First-principles data

r2SCAN+SOC gives a (10-10) slab of trigonal Zr2NbCN2 (P-3m1) (11.1 Å film) a density of states within about 0.2 eV of the Fermi level of 0.371 states/eV per atom. PBEsol predicts that a (100) slab of orthorhombic ZrPdSn (Pnma) (13.0 Å film) has a density of states within about 0.2 eV of the Fermi level of 0.560 states/eV per atom. OFR2 predicts that Hf2NbTe6 (C2/m) has a density of states within about 0.2 eV of the Fermi level of 0.502 states/eV per atom. HSE06 gives the (010) surface of IrNi5 (Amm2) (6.4 Å film) a density of states within about 0.2 eV of the Fermi level of 0.201 states/eV per atom, a spin polarisation near the Fermi level of 10.47 % and a largest spin moment on one atom of 1.204 μB. WC+SOC gives a (11-20) slab of trigonal InGaTe (P3m1) (10.4 Å film) a density of states within about 0.2 eV of the Fermi level of 0.308 states/eV per atom. HSE06 predicts that a (100) slab of tetragonal CeRuSi3 (I4mm) (4.1 Å film) has a density of states within about 0.2 eV of the Fermi level of 0.735 states/eV per atom. PBEsol gives a (101) slab of tetragonal NaFeP (P4/nmm) (13.1 Å film) a density of states within about 0.2 eV of the Fermi level of 0.556 states/eV per atom, a spin polarisation near the Fermi level of -10.53 % and a largest spin moment on one atom of 1.447 μB. BEEF-vdW predicts that RhCu4Zn5 (P4/mmm) has a density of states within about 0.2 eV of the Fermi level of 0.272 states/eV per atom. LDA predicts that a (100) slab of tetragonal SrIrCoB2 (I-4m2) (7.5 Å film) (remark: doubtful) has a density of states within about 0.2 eV of the Fermi level of 0.415 states/eV per atom. r²SCAN gives the (110) surface of ScHfCu (I4mm) (8.9 Å film) a density of states within about 0.2 eV of the Fermi level of 0.980 states/eV per atom. PBEsol gives a (010)-cut slab of MoPt5 (about 12 Å thick, with Ni for the outermost Pt) a density of states within about 0.2 eV of the Fermi level of 1.193 states/eV per atom. OFR2 gives Ir2Rh (P-3m1) a density of states within about 0.2 eV of the Fermi level of 1.025 states/eV per atom and a mean Fermi velocity of 6.126 10⁵ m/s.